DFT results

amorphous oxide with a metal composition of In:Ga:Zn = 3:2:1, In atom (with a share of the trapped electrons; neighbours O at 2.08, 2.13, 2.16 and 2.19 Å; nearest metal In at 2.90 Å; 4.51 Å from the defect) at interstitial H (charge -1; as a hydroxyl; nearest metals Ga at 2.4 Å, In at 2.5 Å, In at 2.8 Å, In at 3.0 Å and In at 3.6 Å); r²SCAN (remark: a learned potential made the glass; it may ionize in a larger cell; metals trap two of the electrons, and in HSE06 such forms are almost never as stable as charge +1); gain of s electrons in the atom's sphere (relative to the same atom without the defect): 0.05
amorphous In-Ga oxide (In:Ga = 1:1), In atom (with a share of the trapped electrons; neighbours O at 2.09, 2.22, 2.30 and 2.34 Å; nearest metal In at 2.80 Å; 4.23 Å from the defect) at interstitial H (charge -1; as a hydroxyl; nearest metals In at 2.5 Å, In at 2.5 Å, In at 2.6 Å, In at 2.8 Å and Ga at 3.0 Å); r²SCAN (remark: a learned potential made the glass; metals trap two of the electrons, and in HSE06 such forms are almost never as stable as charge +1; includes a lasting rearrangement of the glass); gain of s electrons in the atom's sphere (relative to the same atom without the defect): 0.10
amorphous oxide with a metal composition of In:Ga:Zn = 2:3:1, Ga atom (with a share of the trapped electrons; neighbours O at 1.92, 1.92 and 1.93 Å; nearest metal Zn at 2.54 Å; 1.42 Å from the defect) at an O vacancy with one H 2.5 Å away (charge -1; as H on metal; the missing O was bonded to 2 Ga and 1 Zn; the metals nearest to the vacant site are Ga at 1.4 Å, Zn at 1.6 Å, Ga at 2.9 Å, Ga at 3.4 Å and Zn at 3.4 Å); r²SCAN (remark: a learned potential made the glass; metals trap two of the electrons, and in HSE06 such forms are almost never as stable as charge +1); gain of s electrons in the atom's sphere (relative to the same atom without the defect): 0.12
amorphous In$_2$O$_3$ (a-In$_2$O$_3$), In atom (with a share of the trapped electrons; neighbours O at 2.07, 2.11, 2.26 and 2.28 Å; nearest metal In at 3.14 Å; 1.95 Å from the defect) at an O vacancy (charge 0; the missing O was bonded to 4 In; nearest metals In at 2.0 Å, In at 2.2 Å, In at 2.5 Å, In at 2.5 Å and In at 3.4 Å); r²SCAN (remark: a learned potential made the glass; it may ionize in a larger cell); gain of s electrons in the atom's sphere (relative to the same atom without the defect): 0.10